rSCAN predicts that rhombohedral LuAlO3 (R3c) (under biaxial strain of +1.6% in the (0001) plane, other dimensions fixed) has a hole eff. mass (directional harmonic avg.) of 0.918 m0.
PBE predicts that cubic LaYSc2O6 (Fm-3m) (keeping the LaYAl2O6 lattice) has a hole eff. mass (directional harmonic avg.) of 0.656 m0.